DFT results

Task: estimate the r2SCAN result for La3Y2ScO6 (C2/m).
Answer: mean interatomic distance between yttrium and its 2 nearest neighbouring atoms 2.157 Å and mean interatomic distance between scandium and its 2 nearest neighbouring atoms 2.034 Å